First-principles data

SiGe (P-3m1), +0.75% biaxial strain in the (0001) plane
functional: GFN1-xTB (tight binding)
strain energy Es: 1.317 meV atom⁻¹
mean in-plane stress (negative in compression): 1.223 GPa

ScAgTe2 (P3m1)
functional: GGA-PBEsol
mean atomic volume: 28 A^3/atom

Ti6In2O (P-3m1)
functional: r²SCAN
average DOS within approximately ±0.2 eV of the Fermi level: 0.923 states/eV per atom

SrGaSb (P3m1)
functional: r²SCAN
mean atomic volume: 30 A^3/atom

ScLiZnAl (F-43m)
functional: GGA-PBEsol
average DOS within approximately ±0.2 eV of the Fermi level: 0.382 states/eV per atom
mean Fermi speed: 5.716 10⁵ m/s
shear modulus (VRH average): 49.86 GPa
Young's modulus E in the Hill approximation: 122.0 GPa
C11: 116.0 GPa
C12: 52.29 GPa

β-cristobalite silicon(IV) oxide (I-42d), +1.5% equibiaxial strain in (110)
functional: r2SCAN+D3(BJ)
strain energy Es: 1.856 meV atom⁻¹
mean in-plane stress (negative in compression): 1.362 GPa

Ni2GaZn (P63/mmc)
functional: HISS
average DOS within approximately ±0.2 eV of the Fermi level: 0.424 states/eV per atom

In2TeS4 (I4/m)
functional: mBJ
electron effective mass m*: 0.40 m_0

MnBeZn2O4 (I-42m), [110] axis strained uniaxially by -0.8%
functional: PBEsol+DMFT
largest screened d-shell local moment in the paramagnetic phase: 4.817 μB
largest equal-time local magnetic moment of any d shell: 4.836 μB

ordered Ba0.5Sr0.5Mg (P4/mmm)
functional: GGA-PBEsol
average DOS within approximately ±0.2 eV of the Fermi level: 0.878 states/eV per atom
mean Fermi speed: 3.928 10⁵ m/s

Ge3O4 (P21/c), +1.5% uniaxial strain along [001]
functional: r2SCAN+rVV10
mean transverse normal strain: -0.581 %

Na2Li2SSe (P4mm)
functional: HSE
heat of formation: -1.3 eV per atom